With r2SCAN, we obtain for AlB2-type ZrB2 a lattice constant a of 3.168 Å and a lattice constant c of 3.553 Å. Experiment gives it a = 3.169, c = 3.53 Å (hexagonal).

Calculations on Mg3AsSb [Pmm2, no. 25] with PBEsol yield a theoretical widest gap near the Fermi level of 0.381 eV and a theoretical gap between filled and empty levels of 0.381 eV.

With PBE, we obtain for HfZrCN [R3m, no. 160] (+2% biaxial strain in the (0001) plane) a density of states within about 0.4 eV of the Fermi level of 0.253 states/eV per atom.

With PBE+D3(BJ), we obtain for a sheet of CaCdBr4 [C2/m, no. 12] (2-layer) a theoretical smallest direct gap of 3.292 eV.

Calculations on the neutral Ru vacancy (VRu) in TiSi2-type RuAl2 (24-site supercell, μ_Al at the Al-rich limit) with PET-OMat-S (machine-learned potential) yield a defect formation energy of 1.03 eV.

With r2SCAN, we obtain for KNaSb2O6 [R3, no. 146] a density of 4.637 g/cm³, a mean distance to the nearest neighbour of 2.084 Å, a lattice constant a of 5.366 Å, a lattice constant c of 17.30 Å, a mean distance from Na to its 6 nearest neighbours of 2.582 Å and a mean distance from K to its 6 nearest neighbours of 2.646 Å.

With r2SCAN, we obtain for the (10-10) surface of Pd2Si [P-62m] (11.2 Å film) (remark: doubtful: it includes the strain energy of another functional's geometry) a surface energy of 1.55 J/m².

Calculations on Al3In3SbAs4P [Cm, no. 8] with SevenNet-0 (machine-learned potential) yield a longitudinal speed of sound in a polycrystal of 4.310 km/s, a transverse speed of sound in a polycrystal of 2.219 km/s and an elastic Debye temperature of 247.0 K.